First-principles data

formula & system & functional & CBM depth below vacuum [eV] \\
\hline
tetragonal germanium(IV) oxide & (110) surface plane, 12.5-Å-thick slab & r2SCAN & 6.26 \\